Simulation summary

- Rh2NiIn3 [P-3m1]: PET-OMat-S (machine-learned potential) elastic constant C11 195.7 GPa, elastic constant C12 113.7 GPa, elastic constant C13 91.79 GPa, elastic constant C33 216.9 GPa, elastic constant C44 15.74 GPa
- monoclinic CaCdC4N4S4 [C2]: PBEsol+D3(BJ) energy of formation -0.19 eV/atom
- orthorhombic Rh4Pd [Immm], (001)-oriented surface, 20.2 Å slab: vdW-DF3-opt1 density of states within about 0.2 eV of the Fermi level 1.725 states/eV per atom
- orthorhombic Fe3CoNi2Ge3 [Amm2]: HSE06 hybrid DFT net moment 1.05 μB/atom
- hexagonal MnAl5 [P6_322]: HSEsol theoretical band gap 0.00 eV
- Ru4Ni3, thin film exposing the (100) face, ~8 Å slab cut parallel to the {221} planes of the cubic parent structure: r2SCAN meta-GGA density of states within about 0.2 eV of the Fermi level 1.329 states/eV per atom
- orthorhombic LaZrCu [Cmcm]: r2SCAN meta-GGA energy of formation -0.04 eV/atom
- Ti4SiBi2, thin film exposing the (101) face, thickness: approx. 9 Å, indexing: ordered cell, substitution: Hf for outermost Ti: GAM work function 3.50 eV
- rhombohedral AgGaTe2 [R3m], point defect Te_Ga^×, vs. pure elements, 28 atoms/cell: r2SCAN meta-GGA defect formation energy 1.08 eV
- tetragonal Ni4ZnAl3 [P4/mmm], (110)-oriented surface, 4.0 Å slab: SG4 (remark: doubtful) density of states within about 0.2 eV of the Fermi level 0.655 states/eV per atom
- Sc2Zr2O7 [C2/m], (110) surface, 15.8 Å film: HSE06 hybrid DFT electron affinity 2.28 eV
- Co2ZrGe2 [I4/mmm], (100) surface, 7.5 Å film: MACE-MPA-0 (machine-learned potential) surface energy 1.92 J/m2
- K2NaUCl6 [Fm-3m]: PBEsol+SOC net moment 0.26 μB/atom
- monoclinic Li2Pb2S3 [C2/m]: DFT (PBEsol) hole mass (harmonic mean over directions) 0.617 m_e, shear modulus (Hill average) 18.60 GPa, Young's modulus (Hill average) 45.96 GPa, highest zone-centre vibration of the computed cell 404.6 cm⁻¹, Poisson's ratio (Hill average) 0.236, longitudinal speed of sound in a polycrystal 3.095 km/s
- Cu3Nb2O8 [P-1], (001) surface, 17.3 Å film: DFT (PBEsol) (remark: not the ground state) work function 6.93 eV
- CrB-type HfAl, (110)-oriented surface, 9.3 Å slab: vdW-DF-cx (remark: doubtful: it includes the strain energy of another functional's geometry) surface energy 2.41 J/m2
- triclinic Sn2Si5Ge7 [P1], point defect C_Ge (site 2 of 7), 1 out of 14: DD-r2SCANH theoretical widest gap near the Fermi level 0.769 eV, theoretical gap between filled and empty levels 0.769 eV
- HP2-SiS2, point defect Ni_Si (site 3 of 3), 1 out of 12: HSE06 hybrid DFT lattice constant a 7.564 Å, lattice constant b 7.750 Å, lattice constant c 14.95 Å, mean distance from the doped site to its 4 nearest neighbours 2.138 Å, change in volume per atom 2.246 %
- Y3AgCu2 [P4/mmm], (110) surface, 9.8 Å film: r2SCAN meta-GGA density of states within about 0.2 eV of the Fermi level 0.793 states/eV per atom
- YPdAl [Pnma], (001) surface, 3.8 Å film: r2SCAN meta-GGA density of states within about 0.2 eV of the Fermi level 0.771 states/eV per atom
- tetragonal Mg2NF [I4_1/amd], (110)-oriented surface, 8.9 Å slab: r2SCAN meta-GGA ionization energy 4.17 eV
- triclinic NiNb2S4TeSe [P-1]: rVV10 bulk modulus 39 GPa
- tetragonal Mo3P [I-42m]: MS-PBEl density of states within about 0.4 eV of the Fermi level 0.676 states/eV per atom
- rhombohedral Sc4IrPt2Zn [R-3m], point defect La_Sc (8-fold site), 1 out of 16: r2SCAN meta-GGA density of states within about 0.4 eV of the Fermi level 0.536 states/eV per atom
- rhombohedral Fe4Ni [R-3m], (10-11)-oriented surface, 4.2 Å slab: r2SCAN+rVV10 work function 4.44 eV
- NiPS [P21/c], (110) surface, 7.7 Å film: r2SCAN meta-GGA density of states within about 0.2 eV of the Fermi level 0.417 states/eV per atom
- wolframite-type InVO4 [P2/c], point defect Fe_In, 1 out of 4: DFT-LDA (remark: doubtful: it includes the strain energy of another functional's geometry) substitution energy 1.63 eV
- CrNiP [P-62m], neutral Ni-on-Cr antisite, 27-atom cell, from the pure elements: MACE-MPA-0 (machine-learned potential) defect formation energy 0.12 eV
- SrZnAsF, (100) film, about 8 Å thick, with P for the outermost As: AM05 theoretical smallest direct gap 1.463 eV
- ScGaIn6Al2N10 [C2]: PET-OMAD-S (machine-learned potential) energy of mixing from ScIn3AlN5 and GaIn3AlN5 in the Imm2 structure 2.654 meV/atom
- rhombohedral Na2PbMnBr6 [R3], point defect V_Na^× (site 2 of 2), vs. pure elements, 30 atoms/cell: DFT (PBEsol) defect formation energy 3.11 eV
- cubic Y3AlN [Pm-3m], point defect Co_Al, 1 out of 7: DFT (PBEsol) substitution energy 2.55 eV